First-principles data

formula	symmetry	functional	average electron effective mass [mₑ]
ordered AlP$_{0.5}$As$_{0.5}$	R3m	PBEsol	0.31